Computed values

DFT-HSE06 run on A-type La2O3, Sc dopant on a La site, charge -1, spin 1/2, about Cs symmetry, nucleus: La with 7 O at 2.33 to 2.77 Å, 6.73 Å from the atom with the most spin, mean of 2 alike (remark: hardly checked against measurements for such a metal; the cell is far too small for this state; the orbital term is left out, and may be large; the isotropic part lacks core polarization) finished: eigenvalue of the ¹³⁹La hyperfine interaction tensor with the smallest absolute value = 13.3 MHz, middle eigenvalue of the ¹³⁹La hyperfine interaction tensor (ordered by absolute value) = 13.8 MHz, lanthanum-139 principal hyperfine constant A_zz (largest in magnitude) = 14.2 MHz